Computed values

a-Al3NO3, interstitial copper, site average
functional: HSE06 hybrid DFT
remark: this method missed its lab check in oxides; a learned potential made the glass
vertical charge transition level above the VBM, charge +2 to +1: 2.47 eV
vertical trap depth below the conduction band edge for q = +2 → +1: 2.08 eV
vertical charge transition level above the VBM, charge 0 to +1: 2.07 eV
vertical trap depth below the conduction band edge for q = 0 → +1: 2.51 eV
vertical charge transition level above the VBM, charge 0 to -1: 4.56 eV
vertical trap depth below the conduction band edge for q = 0 → -1: 0.00 eV

amorphous Si3N4, Ru on Si's site, mean over sites
functional: HSE06 hybrid DFT
remark: this method missed its lab check in oxides; a learned potential made the glass
vertical charge transition level above the VBM, charge +1 to 0: 1.49 eV
vertical trap depth below the conduction band edge for q = +1 → 0: 2.72 eV
vertical charge transition level above the VBM, charge 0 to +1: 0.06 eV
vertical trap depth below the conduction band edge for q = 0 → +1: 4.10 eV